Calculated properties

formula & symmetry & system & theory & remark & result \\
\hline
BaAlGe & P-6m2 & r2SCAN structure & LAK + Boltzmann transport with a constant mean free path & not checked against measurements; the lattice has imaginary phonons at 295 K in one or more functionals & three-axis average of the transverse orbital MR at a field-mean free path product of 100 T nm 0.50 %; three-axis average of the transverse orbital MR at a field-mean free path product of 1000 T nm 28 %; orbital magnetoresistance with field parallel to current (average of three axes, B times mean free path = 100 T nm) 0.23 %; orbital magnetoresistance with field parallel to current (average of three axes, B times mean free path = 1000 T nm) 11 % \\
silicon & Fd-3m & Te_Si at the 90° Shockley partial, Burgers vector 1/6⟨112⟩, line along ⟨110⟩, glide plane (111), core structure: glide set, with the double-period reconstruction, one defect per 15.4 Å of line & HSE06 on r2SCAN geometries & the same calculation in r2SCAN missed its lab check & binding energy to the dislocation (positive = attractive) for a mid-gap Fermi level, charge state +1 at the core and +2 in the bulk 0.58 eV; defect–dislocation binding energy for q = +2, positive for attraction 0.34 eV; defect–dislocation binding energy for q = +1, positive for attraction 0.77 eV; defect–dislocation binding energy for q = 0, positive for attraction 1.14 eV \\
amorphous mixed oxide of indium, gallium and zinc in the atomic proportions 2:3:1 & - & O atom (bonded to 2 In, 1 Ga and 1 Zn; 2.69 Å from the defect) at interstitial H (charge -1; as H on metal; nearest metals Zn at 1.6 Å, Ga at 1.9 Å, Zn at 2.3 Å, Ga at 2.8 Å and Ga at 3.0 Å) & r2SCAN & such values missed their lab check; a learned potential made the glass; usually not the lowest form at this charge & NQCC C_Q for ¹⁷O 2.77 MHz; η_Q 0.67 \\
zinc-blende gallium arsenide & - & substitutional iodine impurity at the arsenic site, Δμ_i = 0 for all elements, relative to the elemental phases & HSE06 & not checked against measurements & defect formation energy at mid-gap 1.72 eV; most stable charge state with the Fermi level at midgap 2 e; defect formation energy at the valence band maximum (q = +2) 0.36 eV \\
YCu2Si2 & I4/mmm & after r2SCAN structural relaxation & PBEsol & - & areal ballistic conductance for transport normal to the (001) plane 0.501 ×10¹⁵ S/m²; areal ballistic conductance for transport normal to the (100) plane 0.471 ×10¹⁵ S/m²; areal ballistic conductance for transport normal to the (110) plane 0.448 ×10¹⁵ S/m²; areal ballistic conductance for transport normal to the (101) plane 0.478 ×10¹⁵ S/m²; areal ballistic conductance for transport normal to the (111) plane 0.453 ×10¹⁵ S/m² \\
bare Ru(0001) & - & 1-octanethiol adsorbed, 1.57 nm² cell, gas at 10 Pa & transition-state theory on optB88-vdW//r2SCAN+rVV10 & not checked against measurements; crowded by its periodic images & log10 θ_eq of the intact molecule at 250 °C, neglecting reactions 0.0 \\
one Li atom on a free-standing trigonal-prismatic (1H) WSe2 monolayer missing one Se atom from its upper face & - & transition state for permeation through the layer & r2SCAN+rVV10 & the path crosses beside the opening & height above the mid-plane of the sheet -0.46 Å; net Bader charge of Li 0.79 e; local magnetic moment on the Li atom from Hirshfeld partitioning 0.03 μB; total magnetic moment 1 μB; minimum Li–Se distance 2.27 Å; minimum Li–W distance 2.29 Å \\
gaseous WF2Cl3⁺ & - & singlet, cation of: trichlorodifluorotungsten & ωB97X-D3(BJ) & - & Hirshfeld charge on W 0.85 e; Hirshfeld atomic charge of each F -0.11 e; Hirshfeld atomic charge of each Cl 0.13 e \\
H3O⁺-promoted hydrolysis of the Si–N bond of the Si3N4 model cluster Si(NH2)2F-NHSiH3 in water & - & 1 M etchant, 4 more waters treated explicitly, associative channel & LC-ωPBE-D3(BJ)/SMD//B3LYP-D4 & this method missed its lab check & Gibbs free energy of the reactant complex relative to the separated reactants at 25 °C -2.7 kJ/mol; first transition-state free energy referenced to the reactants at infinite separation (silicon–oxygen bond formation, 25 °C) 14.8 kJ/mol; Gibbs energy change from the separated reactants to the first intermediate (adduct) at 25 °C -19.3 kJ/mol; ΔG(TS3, H transfer) vs. separated reactants at 25 °C -25.5 kJ/mol; relative Gibbs energy of intermediate 3 (adduct, 25 °C, separated reactants = 0) -51.8 kJ/mol; G_rel of the 4th TS (Si–N bond-breaking step, 25 °C, separated reactants as reference) -14.2 kJ/mol \\
I⁻ formation from gaseous SiHClI2 by electron-induced ion-pair dissociation, leaving SiHClI⁺ & - & - & B2GP-PLYP-D3(BJ)//ωB97X-D3(BJ) & not checked against measurements & 0 K thermochemical limit for the reaction 7.63 eV \\
pristine α-Al2O3(0001) & - & surface Al atom (bonded to H and 3 O; 0.5 Å above the adsorbate-free surface's top heavy atom) beside reacted SiH3(NiPr2) (split into C6H16NSi (on Al and O) and H (on Al)), θ = 0.73 nm⁻² & r2SCAN+rVV10 & other products may be lower & aluminum–hydrogen bond length 1.60 Å; Al-O bond length (min) 1.73 Å; longest Al-O bond distance 1.78 Å \\
amorphous mixed oxide of indium, gallium and zinc in the atomic proportions 1:2:1 & - & Ga atom (bonded to 5 O; 3.52 Å from the defect) at interstitial H (charge +1; as a hydroxyl; nearest metals Ga at 2.5 Å, Ga at 2.5 Å, In at 2.6 Å, Ga at 2.9 Å and Ga at 3.3 Å) & LAK on r2SCAN geometries & such values missed their lab check; a learned potential made the glass; the sign means little, as η is near 1 & ⁷¹Ga quadrupole coupling C_Q (eQV_zz/h) -9.9 MHz \\
LiRuGa2 & Fm-3m & - & r2SCAN & not checked against measurements & S_F,open/S_F,total 47 %; closed hole pockets, proportion of FS area 22 %; relative Fermi surface area of closed electron-like pockets 30 % \\
gas-phase reaction SnH2Cl2 → SnH2Cl + Cl & - & - & a collision-limit estimate on r2SCAN-D4//PBE0-D3(BJ) & not checked against measurements & upper-limit estimate of log10(k_∞ / s⁻¹) at T = 200 °C -24.4; upper-limit estimate of log10(k_∞ / s⁻¹) at T = 300 °C -17.2; upper-limit estimate of log10(k_∞ / s⁻¹) at T = 400 °C -12.1 \\
H-terminated Si(001)-(2×1) apart from the reaction site, with one subsurface Ga atom directly below the reaction site & - & reaction Cl* + H* → HCl(g) (recombinative desorption) at neighbouring atoms of two dimers in one row (Si-Cl and Si-H), 2.36 nm² supercell & RPBE//r2SCAN+rVV10 & not checked against measurements & energy change of reaction, final state = separated products 2.05 eV \\
isolated Cu⁰–Sn⁰ atom pair & - & lowest electronic state found, unrestricted calculation & scalar-relativistic r2SCAN & - & spin-squared expectation value ⟨S²⟩ at 2.2 Å 0.76 \\
aqueous [Cr(OH)2(H2O)4]⁺ ion & - & octahedral, S = 3/2 & B3LYP-D4/C-PCM with no outer waters & - & O–H bond length for the most positively charged H 0.973 Å; vibrational ZPE 328.7 kJ/mol; coordination number of chromium 6 \\
trifluoroacetylacetone (enol) adsorbed on Ir(111), with a quarter layer of O in fcc hollows (2×2) & - & coverage 0.98 per nm², intact & rev-vdW-DF2 & a bond of the surface opens & d_min(C_ads-O_surf) 1.33 Å \\
P_Sc substitution at the CSL Σ3 (112)[1-10] symmetric tilt boundary in Al3Sc with the L1_2 structure & - & lowest-energy site, one solute atom per 1.64 nm² & r2SCAN & - & shortest P–Sc interatomic distance involving the solute 2.72 Å; shortest P–Al interatomic distance involving the solute 2.74 Å; atoms-in-molecules (AIM) charge of the P solute atom -1.71 e; P solute Voronoi volume 18.4 Å3 \\
SiCl3N(CH3)2 adsorbed on Si-terminated hexagonal MoSi2(10-11) & - & - & detailed balance with unit sticking on rev-vdW-DF2 & this method missed its lab check on binding energies & log10 k_des(200 °C) in s⁻¹ 11.0; log10 k_des(300 °C) in s⁻¹ 12.1; log10 k_des(400 °C) in s⁻¹ 12.8 \\
La2Rh2Cd & P4/mbm & after r2SCAN structural relaxation & r2SCAN+SOC & - & areal ballistic conductance for transport normal to the (001) plane 0.361 ×10¹⁵ S/m²; areal ballistic conductance for transport normal to the (100) plane 0.279 ×10¹⁵ S/m²; areal ballistic conductance for transport normal to the (110) plane 0.267 ×10¹⁵ S/m²; areal ballistic conductance for transport normal to the (101) plane 0.347 ×10¹⁵ S/m²; areal ballistic conductance for transport normal to the (111) plane 0.337 ×10¹⁵ S/m² \\
TiF4* → TiF3* + F* on N/Ti-terminated TiN(100) & - & - & rev-vdW-DF2 & - & d(Ti–F) at the transition state for the bond being cleaved 3.76 Å; imaginary frequency of the transition state (magnitude, rigid slab) 129 cm^-1; net Bader charge on the adsorbate in the activated complex -1.08 e; ZPE correction to E_a,fwd -0.03 eV \\
aqueous conversion of [Cu(H2PO2)(H2O)5]⁺ (octahedral, doublet, ligand bound by 1 O) to [Cu(H2PO2)(H2O)4]⁺ (square pyramidal, doublet, ligand bound by 1 O) & - & balanced by liquid water; ligand, in any protonation state: hypophosphite & LC-ωPBE-D3(BJ)/SMD//B3LYP-D4 with no outer waters & not checked against measurements & standard Gibbs energy difference (products − reactants) at 25 °C -2.5 kJ/mol \\
Mo & Im-3m & interstitial F, under 1 bar of F2, if no compound forms & RPBE on rescaled r2SCAN geometries & not checked against measurements & log10 of the fluorine solubility (atoms per host atom) at 100 °C -31.2; log10 of the fluorine solubility (atoms per host atom) at 400 °C -19.1; log10 of the fluorine solubility (atoms per host atom) at 800 °C -13.4 \\
bixbyite indium(III) oxide & - & indium–oxygen divacancy (V_In–V_O), -1 charge state, on the indium site with 6 oxygen neighbors between 2.13 and 2.23 Å & r2SCAN & such values missed their lab check & O 1s BE shift vs. defect-free bulk in the initial-state approximation (single atom 3.5 Å from the defect centre, higher-valued of 2 environments at this distance) 0.29 eV; initial-state ΔBE(O 1s) vs. defect-free crystal (single atom at r = 3.6 Å from defect center) 0.43 eV \\
an isolated pair of neutral Be and Sr atoms & - & lowest electronic state found, relative to the separate atoms & scalar-relativistic PBE0 & not checked against measurements & pair potential V(r) at r = 0.8 Å 94.94 eV; pair potential V(r) at r = 0.9 Å 63.56 eV; pair potential V(r) at r = 1 Å 42.67 eV; pair potential V(r) at r = 1.1 Å 28.87 eV; pair potential V(r) at r = 1.2 Å 19.86 eV; pair potential V(r) at r = 1.3 Å 14.04 eV \\
tetragonal (P42/nmc) HfO2 with Si on 3.12% of the cation sites and uncompensated vacancies on 3.12% of the O sites & - & stress-free, one quasi-random Hf31SiO62 cell & HSE06 & not checked against measurements; the tetragonal cell is distorted, and is tetragonal only on average & shortest pseudocubic lattice parameter 5.051 Å; middle pseudocubic lattice parameter 5.069 Å; longest pseudocubic axis 5.189 Å \\
monoclinic hafnia & - & titanium interstitial, spin-polarized, total moment 0 μB at charge state 0 and 1 μB at charge state -1 & HISS & the spin is unsure; a lower electronic state was found; the host also self-traps holes; such values missed their lab check & luminescence band width at 0 K for capture of a hole by the defect with charge -1 0.41 eV \\
N_1 on Cu(100) & - & - & PBEsol & the same calculation in r2SCAN+rVV10 missed its lab check on barriers & ΔE_hop, easy direction 1.733 eV \\
interstitial F in the Σ9 (221)[1-10] symmetric tilt GB of CsCl-structure NiAl & - & minimum-energy interstitial configuration, one solute per 0.74 nm² & r2SCAN & not checked against measurements & interstitial segregation energy with respect to bulk NiAl (negative if segregation is exothermic) -2.27 eV \\
4H-SiC & P63mc & B on C's site next to O on C's site, 4H polytype, charge 0, spin 1/2, on the hexagonal site of C and the quasi-cubic site of C, about Cs symmetry, nucleus: C with 4 Si at 1.87 to 1.89 Å, 4.62 Å from the atom with the most spin & HSE06 & - & ¹³C hyperfine tensor eigenvalue with the smallest absolute value 14.9 MHz; intermediate-magnitude principal value of the ¹³C hyperfine tensor 15.0 MHz; largest-magnitude principal value of the ¹³C hyperfine tensor 20.1 MHz; core-polarization contribution to the ¹³C isotropic hyperfine coupling constant -1.48 MHz \\
the 180° domain wall on (110) in polar orthorhombic (Pca21) ZrO2 & - & with the tetragonal pattern kept and the polar layers shifted by half a cell & PBEsol & not checked against measurements & γ_DW 319.7 mJ/m²; E_b for whole-wall migration by one step, oxygen staying within its cation tetrahedron 14.0 mJ/m²; ΔP across the wall (O staying in its cation tetrahedron) 108.8 μC cm⁻² \\